Calculated properties

1. Mg₁₁Cu₄In₉ intermetallic [Cmmm]: r²SCAN mean formation energy of a set of vacancies 0.24 eV
2. YZr₂In intermetallic [Cmcm]: r²SCAN mean formation energy of a set of vacancies 2.12 eV